Computed values

(100)-oriented LiF surface, reaction LiH* → Li vacancy + LiH(g) at a top Li atom (originally bonded to 5 F), cell area 1.18 nm² by r2SCAN+rVV10 (remark: not checked against measurements) => desorption energy of the etch product 3.63 eV
Ce-doped β-Ga2O3 (C2/m, 8.33% of Ga sites substituted, 3.2×10²¹ cm⁻³), periodic supercell, dopant charge state q = 0, site next to 6 O, undoped r2SCAN cell parameters, SOC not included by TASK on r2SCAN geometries (remark: not checked against measurements; dopant states pin the Fermi level, so the carrier count is an estimate) => Fermi level above the conduction band edge (undoped host with as many electrons in rigid bands) 0.450 eV, density of states at the Fermi level (undoped host with as many electrons in rigid bands) 9.3e+20 per eV per cm³